Calculated properties

| Crystal | Space group | System | Method | Remark | Result |
|---|---|---|---|---|---|
| ZnVO₃(010) surface | Cmcm | 5.1 Å thick layer | HSE06 | - | average nearest-neighbor distance 1.811 Å; film thickness t from the outermost nuclear positions 4.674 Å; shortest interatomic distance d_min 1.570 Å |
| Ba3O | Cmme | (110) surface, 9.0 Å film | r²SCAN | - | average nearest-neighbor distance 2.842 Å; film thickness t from the outermost nuclear positions 8.233 Å; shortest interatomic distance d_min 2.250 Å |
| BaPtGa₃ | - | (100) thin film, about 11 Å thick, with aluminum in place of the outermost gallium | PBEsol | - | average nearest-neighbor distance 2.677 Å; distance between the outermost atomic planes 9.271 Å; nearest-neighbor distance between a substituted site and the rest of the film 2.460 Å |
| Ru₃Al₂B₂(100) surface | Cmmm | 6.0 Å thick layer | r²SCAN | - | average nearest-neighbor distance 2.176 Å; film thickness t from the outermost nuclear positions 4.833 Å; shortest interatomic distance d_min 1.773 Å |
| Ta₄Pt₅Zn(101) surface | P4/mmm | 11.1 Å thick layer | r²SCAN | - | average nearest-neighbor distance 2.711 Å; film thickness t from the outermost nuclear positions 10.54 Å; shortest interatomic distance d_min 2.630 Å |
| ordered SnS₀.₂₅Se₁.₇₅ | Cm | freestanding sheet, 2-layer-thick film | r2SCAN+D3(BJ) | - | average nearest-neighbor distance 2.674 Å; distance between the outermost atomic planes 9.450 Å; average interlayer distance d 6.226 Å |
| ZrTaSn₂Se₈ | P2/m | freestanding sheet, 1L nanosheet | r2SCAN+D3(BJ) | - | average nearest-neighbor distance 2.646 Å; distance between the outermost atomic planes 3.265 Å; lattice constant a 3.726 Å; cell length b 13.42 Å |
| Cu₃Ge(311) surface | Pm3̄m | 5.5 Å thick layer | r²SCAN | - | average nearest-neighbor distance 2.455 Å; film thickness t from the outermost nuclear positions 4.325 Å; shortest interatomic distance d_min 2.427 Å |
| Mo₂CrRuN₄(101̄0) surface | P3̄m1 | 7.3 Å thick layer | PBEsol | doubtful | average nearest-neighbor distance 2.030 Å; film thickness t from the outermost nuclear positions 5.898 Å; shortest interatomic distance d_min 1.938 Å |
| Ru3Co2Ni2 | R-3m | (10-11) surface, 8.9 Å film | r²SCAN | - | average nearest-neighbor distance 2.498 Å; film thickness t from the outermost nuclear positions 8.305 Å; shortest interatomic distance d_min 2.435 Å |
| TiNbVIr(110) surface | F4̄3m | 6.5 Å thick layer | r²SCAN | - | average nearest-neighbor distance 2.605 Å; film thickness t from the outermost nuclear positions 4.611 Å; shortest interatomic distance d_min 2.564 Å |
| ordered In₀.₂₅Ga₀.₅Al₀.₂₅P(112̄0) surface | P3m1 | 3.9 Å thick layer | HSE06 | - | average nearest-neighbor distance 2.317 Å; film thickness t from the outermost nuclear positions 2.658 Å; shortest interatomic distance d_min 2.286 Å |
| BeSiSb₂(110) surface | I4̄2d | 8.2 Å thick layer | r²SCAN | - | average nearest-neighbor distance 2.465 Å; film thickness t from the outermost nuclear positions 6.753 Å; shortest interatomic distance d_min 2.400 Å |
| HfFeNiSi₂(100) surface | I4̄m2 | 3.7 Å thick layer | PBEsol | - | average nearest-neighbor distance 2.248 Å; film thickness t from the outermost nuclear positions 3.276 Å; shortest interatomic distance d_min 2.184 Å |
| Sc₄PtNi₂Au(101̄0) surface | R3̄m | 6.6 Å thick layer | r²SCAN | - | average nearest-neighbor distance 2.655 Å; film thickness t from the outermost nuclear positions 5.255 Å; shortest interatomic distance d_min 2.483 Å |
| LaY₂In₃(110) surface | P4/mmm | 5.3 Å thick layer | r²SCAN | - | average nearest-neighbor distance 3.248 Å; film thickness t from the outermost nuclear positions 3.213 Å; shortest interatomic distance d_min 3.203 Å |
| ScSb5Se3Te6 | Cm | sheet, 2 layers | HSE06+D3 | - | average nearest-neighbor distance 2.865 Å; distance between the outermost atomic planes 17.32 Å; average interlayer distance d 10.21 Å |
| MnPd₂Ga | - | (100) thin film, film thickness ca. 8 Å, Miller indices {110} in the underlying tetragonal lattice, Cd substitution at the outermost Ga positions | PBEsol | - | average nearest-neighbor distance 2.634 Å; distance between the outermost atomic planes 6.567 Å; nearest-neighbor distance between a substituted site and the rest of the film 2.768 Å |
| Sc₆WSb₂(101̄0) surface | P6̄2m | 13.1 Å thick layer | r²SCAN | - | average nearest-neighbor distance 2.864 Å; film thickness t from the outermost nuclear positions 11.20 Å; shortest interatomic distance d_min 2.733 Å |
| TaRh(101) surface | P4/mmm | 4.6 Å thick layer | r²SCAN | - | average nearest-neighbor distance 2.637 Å; film thickness t from the outermost nuclear positions 2.627 Å; shortest interatomic distance d_min 2.637 Å |
| SrCd₂ | - | (110) thin film, about 11 Å thick, with magnesium in place of the outermost cadmium | PBEsol | - | average nearest-neighbor distance 3.056 Å; distance between the outermost atomic planes 9.873 Å; nearest-neighbor distance between a substituted site and the rest of the film 2.900 Å |
| Sn₃S₃Se₂Te | Cm | freestanding sheet, 1L nanosheet | HSE06+D3 | - | average nearest-neighbor distance 2.639 Å; distance between the outermost atomic planes 3.298 Å; lattice constant a 3.784 Å; cell length b 19.58 Å |
| TlCdSbCl₆(112̄0) surface | P312 | 10.2 Å thick layer | r²SCAN | - | average nearest-neighbor distance 2.550 Å; film thickness t from the outermost nuclear positions 10.36 Å; shortest interatomic distance d_min 2.424 Å |
| NaBa₂RuO₆ | - | (110) thin film, about 12 Å thick, with nitrogen in place of the outermost oxygen | PBEsol | - | average nearest-neighbor distance 2.070 Å; distance between the outermost atomic planes 11.33 Å; nearest-neighbor distance between a substituted site and the rest of the film 1.705 Å |